## (1 1 0) δ′-LiAl3 surface, terminated by LiAl over 2 Al
r²SCAN results
work function: 3.8 eV